DFT results

formula; symmetry; case; method; remark; result; observed
monoclinic intermetallic Co2AgCu; Cm, monoclinic; (010) slab, 7.7 Å thick film; vdW-DF-cx; -; "DOS within ~0.2 eV of E_F 1.003 states/eV per atom; spin polarisation near the Fermi level -69.97 %; largest atomic spin magnetic moment 1.773 μB"; -
LuSc2F9; Cmmm; -; PBEsol; -; "a 5.794 Å; unit cell dimension b 17.39 Å; lattice parameter c 4.115 Å"; -
Ag3In; P-6m2; Au substituting for Ag (next to 9 Ag and 3 In), 3.7% Au; PBE; doubtful; DOS within ~0.4 eV of E_F 0.252 states/eV per atom; -
monoclinic gallium aluminum nitride GaAlN2; Cm, monoclinic; (010) slab, 4.8 Å thick film; PBE+D3; -; electron affinity χ 3.79 eV; -
trigonal LiNbO3; -; (11-20) slab, 10.3 Å thick film; PBE; -; electron affinity χ 3.90 eV; LiNbO3 (R3c): electron affinity = 1.5 eV
monoclinic nickel aluminum fluoride NiAlF5; C2/m, monoclinic; Ge replacing Al, 1/4 substitution; r2SCAN; doubtful: the moment doesn't fit the electron count, so bands are partly filled on this k-mesh; "calculated largest gap near E_F 1.892 eV; calculated occupied-unoccupied gap 0.000 eV"; -
rhombohedral tin cadmium telluride SnCdTe2; R-3m, rhombohedral; neutral Te vacancy, 28-atom simulation cell, with respect to the elemental phases; PBEsol; -; E_f 1.84 eV; -
cubic nickel silicide NiSi2; Fm-3m, cubic; (110) slab, 17.3 Å thick film; PBEsol; doubtful: it includes the strain energy of another functional's geometry; specific surface energy 1.38 J m⁻²; -
Bi2Sb2S3Te2Se; Cm; sheet, 1 layer; PBE+D3(BJ); -; electron effective mass 0.17 m_e; -
TaGe2; P3212; -; LDA; -; DOS within ~0.4 eV of E_F 0.326 states/eV per atom; -
orthorhombic MoB; -; (001) slab, 9.2 Å thick film; PBEsol; -; vacuum work function 4.40 eV; -
GaAlSe3; Cc; (010) surface, 10.3 Å film; PBEsol; -; ionization energy 6.00 eV; -
ThCr2Si2-type BaRu2As2; -; (101) slab, 4.0 Å thick film; PBEsol; -; electron affinity χ 3.92 eV; -
rhombohedral Li3SbSe3; R-3, rhombohedral; -; PBEsol; -; calculated electronic band gap 1.65 eV; -
monoclinic intermetallic Y5Ru2; C2/c, monoclinic; (001) slab, 3.6 Å thick film; PBEsol; -; vacuum work function 2.87 eV; -
rhombohedral SbBr3; R-3, rhombohedral; -; LDA; -; calculated E_g (direct) 2.531 eV; -
trigonal indium aluminum nitride In2AlN3; P3m1, trigonal; Ge replacing Al, 1/4 substitution; r2SCAN; -; "a 3.399 Å; lattice parameter c 8.416 Å; average of the 4 shortest interatomic distances from the doping site 2.008 Å; per-atom volume change ΔV/V_0 1.441 %"; -
TiSiC2; P3m1; -; PBEsol; -; "VRH shear modulus G 75.62 GPa; aggregate Young's modulus Y (VRH) 200.3 GPa; elastic modulus C11 340.6 GPa; elastic modulus C12 115.6 GPa"; -
rhombohedral manganese zirconium oxide MnZrO3; R3c, rhombohedral; Fe replacing Mn, 1/8 substitution; PBE; -; "net spin magnetic moment per cell 1 μB; largest atomic spin magnetic moment 3.955 μB"; -
tetragonal titanium nickel silicide TiNiSi2; P4/mmm, tetragonal; neutral Si antisite on the Ni site, 32-atom simulation cell, with respect to the elemental phases; LDA; -; E_f 0.99 eV; -
GaAlNP; R3m; -; MACE-MPA-0 (machine-learned potential); -; enthalpy of formation -0.46 eV per atom; -
Nb; Im-3m; (001) surface, 21.5 Å film; optB86b-vdW; -; DOS within ~0.2 eV of E_F 1.355 states/eV per atom; -
Ga5PAs4; R3m; -; PBE; -; "transverse acoustic velocity v_T in polycrystalline form 2.951 km s⁻¹; Debye temperature Θ_D from the average sound velocity 341.5 K"; -
tetragonal titanium ruthenium oxide TiRuO4; P-42_1m, tetragonal; neutral Ru vacancy, periodic cell with 24 atoms; PBEsol; doubtful: the average over energy may be far from the value at the Fermi level itself, and can even change the other way; DOS within ~0.4 eV of E_F 0.509 states/eV per atom; -